Within harmonic transition-state theory on r²SCAN+rVV10//rev-vdW-DF2, dissociation of adsorbed SiHCH3 into SiCH3* and H* on Si-terminated Mo3Si(110) (remark: the same calculation in rev-vdW-DF2 missed its lab check on barriers) is found to have a log10 of the forward rate constant in s⁻¹ at 200 °C of 11.0, a log10 of the forward rate constant in s⁻¹ at 300 °C of 11.5 and a log10 of the forward rate constant in s⁻¹ at 400 °C of 11.8. The reaction O-H* + RuO4 → O-RuO3(OH)* at a full inhibitor layer of benzotriazole (bound by benzotriazole + OH* → C6H4N3* + H2O; 2.1 per nm²), less one molecule per cell, on amorphous SiO2 with 4.1 OH/nm² (1.45 nm² cell) was studied in r²SCAN+rVV10 (remark: one patch of a glass that a learned potential made; the reference layer relaxed to a lower form; the slab has a lower form), where its QTAIM charge of the reacting H atom at the transition state equals 0.65 e and its QTAIM charge of the reacting Ru atom at the transition state equals 2.39 e. Ni on Ga's site in zinc-blende GaAs in F-43m (charge -1, 2 unpaired electrons, no free-carrier scattering, 1e20 defects/cm³) was studied in PBEsol (partly with r²SCAN force constants) + T-matrix and Boltzmann transport (remark: the same calculation in r2SCAN missed its lab check on dopants that give free carriers; the defect's scattering is probably a little low; leaves out scattering by the defect's spin or reorientation; from a small supercell, whose images affect the defect strongly; sensitive to a small gap between the defect's levels), where its phonon thermal conductivity kph at 300 K for a Casimir length of 20 nm equals 4.99 W/(m·K), its phonon thermal conductivity kph at 300 K for a Casimir length of 100 nm equals 8.98 W/(m·K) and its phonon thermal conductivity kph at 300 K for a Casimir length of 1000 nm equals 13.2 W/(m·K). An O atom (bonded to 2 In and 2 Zn at 2.04 to 2.20 Å) in amorphous In-Ga-Zn oxide (In:Ga:Zn = 5:1:6) (defect-free, quenched sample 2) was studied in r2SCAN (remark: such values missed their lab check; a learned potential made the glass; the sign means little, as η is near 1), where its oxygen-17 quadrupolar coupling C_Q equals -3.87 MHz and its quadrupolar asymmetry parameter ηQ equals 0.91. Within r²SCAN+rVV10, a free-standing wurtzite (P6_3mc) ZnO(10-10) slab with 8 cation layers (bare) (remark: not checked against measurements; the k-mesh can miss a band edge) is found to have an ionisation potential averaged over the two faces of 5.92 eV, a mean electron affinity of the two faces of 4.89 eV and a theoretical band-gap energy (counting any surface states) of 1.0 eV. Within r²SCAN+rVV10, the band of the Si-B stretch of BH3 bonded to Si (mixed with the motion of the slab's own bonds; one mode per cell) at the reacting site after the step B2H6(g) → BH3* + BH3(g) (at an adatom and the nearest rest atom (bare Si and bare Si)) on clean Si(111)-2×2 with adatoms (1.5 nm² cell) (remark: the product may have lower forms) is found to have an average length of the stretching bonds of 2.016 Å, a bond-projected interatomic force constant in Cartesian coordinates of 7.0 eV/Å² and a contribution of the assigned motion to the band of 71 %. Within LAK on r²SCAN geometries, a Zn atom (bonded to 4 O at 1.95 to 2.02 Å) in amorphous Ga-Zn mixed oxide with a molar Ga-to-Zn ratio of 1:2 (defect-free, quenched sample 2) (remark: such values missed their lab check; a learned potential made the glass) is found to have a ⁶⁷Zn C_Q of 7.2 MHz. Within r²SCAN-D4/SMD//B3LYP-D4, Zr–O bond cleavage in Zr(OH)3-OZr(OH)3 (a cluster model of ZrO2) by H2PO4⁻ in aqueous solution (3 further explicit waters, etchant at 1 mol/L, a path on which the metal first binds the new group) (remark: this method missed its lab check; includes the metal's uptake of water; the metal may hold too few waters; forms with a further bridge, which can be much lower, were left out) is found to have a ΔG of INT3 vs. separated reactants (bond intact, new ligand other than H2O on the metal, 25 °C) of -120.2 kJ mol⁻¹, a Gibbs free energy of the fourth transition state (Zr-O bond cleavage) relative to the separated reactants at 25 °C of -76.6 kJ mol⁻¹ and a Gibbs energy ΔG of the post-reactive complex relative to the reactants at infinite separation (25 °C) of -81.0 kJ mol⁻¹. CdI2-type cobalt(II) bromide was studied in r²SCAN+rVV10//rev-vdW-DF2 (remark: not checked against measurements; open d shells are described poorly without a U), where its harmonic formation enthalpy at 298 K relative to solid Co and gaseous Br2 at 1 bar equals -0.854 eV/atom. fluorinated monoclinic-phase ZrO2(-111) in a rearranged configuration carrying F, with O atoms replaced at an areal density of 0.8 nm⁻², each by 2 F (1.33 nm² cell) was studied in rev-vdW-DF2//r²SCAN+rVV10 (remark: a rebuilt layer, which a real surface needn't reach), where its change in vacuum level on surface modification, aligned to the potential in the slab interior equals 0.08 eV. Within r²SCAN+rVV10, Al0.67Sc0.33N:Mg (layered hexagonal, planarity enforced, Mg = 6.25% of cations, compensating V_N = 2.08% of N sites) (stress-free, one quasi-random Al29Sc16Mg3N47 cell) is found to have an Al effective coordination number of 4.5, an average length of bonds to Al of 1.978 Å, a Sc effective coordination number of 4.7, an average length of bonds to Sc of 2.104 Å, a Mg effective coordination number of 4.2 and an average length of bonds to Mg of 2.075 Å. The model's 4 N atoms bonded to four Ti in the electrode in a stack of TiN(001)/m-HfO2(010)/TiN(001) stack with 7.5 extra O atoms per nm² was studied in PBEsol on r²SCAN geometries (remark: atoms' shifts narrowly missed their lab check; one small model of the interface), where its initial-state ⟨ΔEB⟩ of N 1s referenced to the mean line inside the electrode equals -0.98 eV, its minimum initial-state contribution to the N 1s binding-energy shift, measured from the mean line inside the electrode equals -1.07 eV and its maximum initial-state N 1s binding energy minus the mean value inside the electrode equals -0.89 eV.